Computed values

## MgMn2O4 in I41/a
r²SCAN+U results
one-dimensional rms displacement of Mg atoms at 298 K: 0.073 Å
one-dimensional rms displacement of Mn atoms at 298 K: 0.065 Å
one-dimensional rms displacement of O atoms at 298 K: 0.075 Å

## TlFeSe2 in C2/m
r²SCAN+rVV10 results
remark: without LO-TO splitting
top zone-centre optical mode: 309 cm⁻¹

## K2Cd2O3 in P21/c
r²SCAN results
formation energy per atom: -1.3 eV/atom

## ZnGa4As4S in R3m
r²SCAN results
remark: without LO-TO splitting
top zone-centre optical mode: 344 cm⁻¹

## TiGe2O6 in C2/c, at 300 K
r²SCAN results
cubic-to-harmonic force ratio in percent at classical thermal displacements: 14
percentage contribution of four-phonon processes to the scattering of heat-carrying phonons: 29
percentage of lattice thermal conductivity from wave-like tunnelling: 13

## Bi4Te3Se3 in Cm, electron transport
HSE06+SOC results
max. power factor/τ (T = 300 K): 3.5 ×10¹⁰ W/(m K² s)
max. power factor/τ (T = 600 K): 9.2 ×10¹⁰ W/(m K² s)
max. power factor/τ (T = 900 K): 14 ×10¹⁰ W/(m K² s)

## Mg2C3 in C2/m, at a temperature of 600 K
r²SCAN results
Λ_median of heat-carrying phonons: 7.5 nm
v_median of heat-carrying phonons: 5.0 km s⁻¹
median relaxation time τ of the heat carriers: 1.5 ps

## ZnSiO3 in Pbca
r²SCAN results
optical permittivity ε_opt: 3.06
ionic dielectric constant: 5.22
optical refractive index: 1.75
birefringence magnitude: 0.036
reflectivity below the band gap: 0.074
αel: 5.38 Å³ per formula unit
observed: ZnSiO3 (amorphous): refractive index 1.65 (at 589 nm)

## La3Y5O12 in P1
r²SCAN results
formation energy per atom: -3.8 eV/atom

## USnTe in P4/nmm
r²SCAN+rVV10 results
net magnetic moment μ: 0.0 μ_B/atom

## Ba3Nb2VO9 in P-3m1, at a temperature of 300 K
r²SCAN+U results
frequency at which the normalised accumulated lattice thermal conductivity for 100 nm crystallites reaches 50%: 99 cm⁻¹
frequency at which the normalised accumulated lattice thermal conductivity for 100 nm crystallites reaches 90%: 321 cm⁻¹

## BaS3 in P-421m
r²SCAN+SOC results
Seebeck coefficient at zero doping and T = 900 K: -462 uV/K